TiGeSi [Fdd2], +1% uniaxial strain along [010] by PBEsol => electronic DOS in a window of about ±0.2 eV centered on the Fermi energy 0.373 states/eV per atom, ΔE vs. the undeformed cell 1.712 meV atom⁻¹, σ (uniaxial, tension positive) 3.549 GPa
AlBiFe2O6 [R3], uniaxial strain ε = -1.5% along [0001] by PBEsol => mean atomic volume 11 Å3/atom
Cd2HgSe3 [P3m1] by PET-OMAD-S (machine-learned potential) => elastic stiffness coefficient c44 12.21 GPa, Poisson's ratio from the Hill-averaged bulk and shear moduli 0.373, polycrystalline longitudinal sound velocity 3.284 km s⁻¹, shear sound speed (polycrystalline) 1.479 km s⁻¹, ΘD (elastic) 162.9 K
Al3NAs2 [P3m1] by PET-OMAD-S+D3(BJ) (machine-learned potential) => ΔEf -0.4 eV atom⁻¹